α-copper pyrovanadate (300 K) was studied in r2SCAN, where its lattice thermal conductivity along the a axis within a single 100 nm grain equals 1.4 W/mK, its κ_L along b in a single 100 nm grain equals 1.2 W/mK and its lattice thermal conductivity along the c axis within a single 100 nm grain equals 2.0 W/mK. Within r2SCAN, Cs3B6H12Se4Br in P63mc (300 K) is found to have a lattice thermal conductivity along the a axis within a single 100 nm grain of 0.33 W/mK, a κ_L along b in a single 100 nm grain of 0.33 W/mK and a lattice thermal conductivity along the c axis within a single 100 nm grain of 0.47 W/mK. Within r2SCAN, CdP2O6 in C2/c (at 300 K) is found to have a κ_L along b in a single 100 nm grain of 1.1 W/mK. α-sodium disilicate (300 K) was studied in r2SCAN, where its lattice thermal conductivity along the a axis within a single 100 nm grain equals 3.0 W/mK, its κ_L along b in a single 100 nm grain equals 3.4 W/mK and its lattice thermal conductivity along the c axis within a single 100 nm grain equals 2.3 W/mK. Within r2SCAN, wesselsite (strontium copper tetrasilicate) (300 K) is found to have a lattice thermal conductivity along the a axis within a single 100 nm grain of 2.1 W/mK, a κ_L along b in a single 100 nm grain of 2.1 W/mK and a lattice thermal conductivity along the c axis within a single 100 nm grain of 1.0 W/mK. Within r2SCAN, cesium metavanadate in Pbcm (300 K) is found to have a lattice thermal conductivity along the a axis within a single 100 nm grain of 0.50 W/mK, a κ_L along b in a single 100 nm grain of 0.68 W/mK and a lattice thermal conductivity along the c axis within a single 100 nm grain of 2.4 W/mK. Within r2SCAN+U, NaVS2O8 in C2/m (300 K) is found to have a lattice thermal conductivity along the a axis within a single 100 nm grain of 1.9 W/mK, a κ_L along b in a single 100 nm grain of 3.4 W/mK and a lattice thermal conductivity along the c axis within a single 100 nm grain of 1.1 W/mK. Within r2SCAN, Sc2Se3O10 in P21/c (300 K) is found to have a lattice thermal conductivity along the a axis within a single 100 nm grain of 1.1 W/mK. Within r2SCAN, CaB4O6F2 in P-1 (300 K) is found to have a lattice thermal conductivity along the a axis within a single 100 nm grain of 2.7 W/mK, a κ_L along b in a single 100 nm grain of 3.0 W/mK and a lattice thermal conductivity along the c axis within a single 100 nm grain of 1.2 W/mK. Within r2SCAN+U, rubidium vanadyl phosphate in P212121 (300 K) is found to have a lattice thermal conductivity along the a axis within a single 100 nm grain of 1.1 W/mK, a κ_L along b in a single 100 nm grain of 1.1 W/mK and a lattice thermal conductivity along the c axis within a single 100 nm grain of 1.1 W/mK. Within r2SCAN, Mo4Y2O15 in P21/c (300 K) is found to have a lattice thermal conductivity along the a axis within a single 100 nm grain of 1.2 W/mK, a κ_L along b in a single 100 nm grain of 1.4 W/mK and a lattice thermal conductivity along the c axis within a single 100 nm grain of 1.1 W/mK. Na3Y(CO3)3 in Ama2 (at 300 K) was studied in r2SCAN, where its lattice thermal conductivity along the a axis within a single 100 nm grain equals 1.3 W/mK, its κ_L along b in a single 100 nm grain equals 1.2 W/mK and its lattice thermal conductivity along the c axis within a single 100 nm grain equals 1.1 W/mK.